amorphous In-Ga-Zn oxide (In:Ga:Zn = 2:3:1), O atom (bonded to 2 In and 1 Ga; 2.86 Å from the defect) at interstitial H (charge +1; as a hydroxyl; nearest metals Ga at 2.6 Å, In at 2.6 Å, Ga at 2.7 Å, In at 2.8 Å and In at 3.0 Å)
functional: DFT (r2SCAN)
remark: not checked against measurements; a learned potential made the glass; without the cell's charged background, about 0.2 eV higher per unit of positive charge; with the core hole its sign may differ
initial-state O 1s binding-energy shift (relative to its element's mean in the defect-free film): 0.00 eV
initial-state O 1s binding-energy shift (relative to the same atom without the defect): 0.23 eV